DFT results

tetragonal Cs2HgO2 (110) surface in I4/mmm, no. 139, thickness t = 12.8 Å by DFT (LDA) -> E_vac − E_VBM 3.83 eV